First-principles data

HF2⁻ attack on a Sn(OH)3-OSn(OH)3 cluster representing SnO2 with Sn–O bond rupture in aqueous medium, 1 further explicit water, etchant at 1 mol/L, a path on which the metal first binds the new group / PBE0-D3(BJ)/SMD//B3LYP-D4 (remark: this method missed its lab check; the change with temperature is unreliable; the metal has fewer neighbors than in many solids, so may react far more easily than its film; the metal may hold too few waters; with so few waters the separated reactants lie too high, so the etchant seems too reactive; ωB97M-V's barriers on metals are below measured ones; forms with a further bridge, which can be much lower, were left out) / log10 of the reaction rate per bond in 1/s from the Eyring equation at 80 °C with 1 M etchant: 6.5
Ge(GeH3)(SiH3)(OH)-GeH3/OH⁻ etch reaction (SiGe cluster model, Ge-Ge bond breaking, aqueous), 1 M etchant, 3 more waters treated explicitly, associative channel / ωB97M-V/C-PCM//B3LYP-D4 (remark: this method missed its lab check; the change with temperature is unreliable; ωB97M-V's barriers for Ge and SiGe are far above those from measured etch rates) / log10 of the reaction rate per bond in 1/s from the Eyring equation at 80 °C with 1 M etchant: 0.2
TiF3–OTi(OH)3 + H2O (aqueous Ti–O cleavage, TiO2 cluster model), microsolvated by 3 additional waters, hydrolysis in pure water / r2SCAN-D4/SMD//B3LYP-D4 (remark: this method missed its lab check; the change with temperature is unreliable; the metal has fewer neighbors than in many solids, so may react far more easily than its film; the metal may hold too few waters; ωB97M-V's barriers on metals are below measured ones; forms with a further bridge, which can be much lower, were left out) / log10 of the pseudo-first-order Eyring rate constant per bond in s⁻¹ at 80 °C in pure water: 4.6 / log10 of the pseudo-first-order Eyring rate constant per bond in s⁻¹ at 160 °C in pure water: 5.9
cleavage of the Ge–Ge bond in Ge(GeH3)2(OH)-GeH3 (Ge cluster model) by F⁻ in aqueous solution, extra explicit H2O: 3, etchant: 1 mol/L, pathway: direct, no adduct / PBE0-D3(BJ)/SMD//B3LYP-D4 (remark: this method missed its lab check; the change with temperature is unreliable; ωB97M-V's barriers for Ge and SiGe are far above those from measured etch rates) / log10 of the reaction rate per bond in 1/s from the Eyring equation at 80 °C with 1 M etchant: -7.8
the aqueous cleavage of the Si-H bond of Si(OSiH3)2(SiH3)-H (a cluster model of silicon's native oxide) by OH⁻, 3 further explicit waters, etchant at 1 mol/L, associative path / PBE0-D3(BJ)/SMD//B3LYP-D4 (remark: this method missed its lab check; the change with temperature is unreliable) / log10 of the reaction rate per bond in 1/s from the Eyring equation at 80 °C with 1 M etchant: 5.0
Si–Sn oxidation reaction between HO2⁻ and the SiH2(OH)–SnH3 molecular cluster model of SiGeSn in aqueous solution, multistep oxidation in 1 M etchant with 3 extra explicit solvent waters / ωB97M-V/C-PCM//B3LYP-D4 (remark: this method missed its lab check; the change with temperature is unreliable) / log10 of the reaction rate per bond in 1/s from the Eyring equation at 80 °C with 1 M etchant: 7.2
aqueous cleavage of the Si-Si bond of SiH3-SiH3 (a cluster model of silicon) by F⁻ with NH4⁺, microsolvated by 3 additional H2O, c(preassociated etchant) = 1 mol/L, associative path / LC-ωPBE-D3(BJ)/SMD//B3LYP-D4 (remark: this method missed its lab check; the change with temperature is unreliable; rough, as its top isn't a saddle) / base-10 logarithm of the per-bond Eyring rate in s⁻¹ at 80 °C and a pre-associated etchant concentration of 1 mol L⁻¹: -5.1
aqueous cleavage of the Si-O bond of Si(OH)2-O in the ring Si(OH)2O(SiH2O)3 (a cluster model of SiO2) by H3PO4, 1 M etchant, 3 more waters treated explicitly, associative channel / PBE0-D3(BJ)/SMD//B3LYP-D4 (remark: this method missed its lab check; the change with temperature is unreliable) / log10 of the reaction rate per bond in 1/s from the Eyring equation at 80 °C with 1 M etchant: 0.3 / log10 of the reaction rate per bond in 1/s from the Eyring equation at 160 °C with 1 M etchant: 0.4
cleavage of the Ge-O bond in the Ge model cluster Ge(GeH3)3-OH by aqueous H3PO4, 1 M etchant, 3 more waters treated explicitly, associative channel / PBE0-D3(BJ)/SMD//B3LYP-D4 (remark: this method missed its lab check; the change with temperature is unreliable; rough, as its top isn't a saddle) / log10 of the reaction rate per bond in 1/s from the Eyring equation at 80 °C with 1 M etchant: 3.5 / log10 of the reaction rate per bond in 1/s from the Eyring equation at 160 °C with 1 M etchant: 3.4
aqueous cleavage of the In-N bond of [In(OH)3-NH2]⁻ (a cluster model of InN in an alkali) by F⁻, 3 additional explicit waters, etchant concentration 1 mol/L, via initial coordination of the entering group to the metal / PBE0-D3(BJ)/SMD//B3LYP-D4 (remark: this method missed its lab check; the change with temperature is unreliable; continuum solvation is poor at so high a charge; the metal has fewer neighbors than in many solids, so may react far more easily than its film; the metal may hold too few waters; ωB97M-V's barriers on metals are below measured ones) / log10 of the reaction rate per bond in 1/s from the Eyring equation at 80 °C with 1 M etchant: 8.2
the aqueous cleavage of the Si-C bond of Si(OH)3-CH2SiH3 (a cluster model of SiC or SiCO) by F⁻, 2 further explicit waters, etchant at 1 mol/L, associative path / r2SCAN-D4/SMD//B3LYP-D4 (remark: this method missed its lab check; the change with temperature is unreliable) / log10 of the reaction rate per bond in 1/s from the Eyring equation at 80 °C with 1 M etchant: -4.4
aqueous cleavage of the Si-O bond of SiF2-O in the ring SiF2O(SiH2O)2 (a cluster model of strained SiO2) by water, 3 additional explicit water molecules, pure water, associative mechanism / ωB97M-V/C-PCM//B3LYP-D4 (remark: this method missed its lab check; the change with temperature is unreliable) / log10 of the pseudo-first-order Eyring rate constant per bond in s⁻¹ at 80 °C in pure water: 4.8 / log10 of the pseudo-first-order Eyring rate constant per bond in s⁻¹ at 160 °C in pure water: 4.8